Simulation summary

r²SCAN predicts that LaIr3Pd2 (space group P6/mmm) has a plasma frequency of 4.91 eV, a rms Fermi velocity of 4.57 ×10⁵ m/s, a resistivity times mean free path of 10.2 ×10⁻¹⁶ Ω m², a lowest plasma frequency of 4.25 eV, a highest plasma frequency of 5.21 eV and a resistivity times mean free path along best axis of 9.47 ×10⁻¹⁶ Ω m².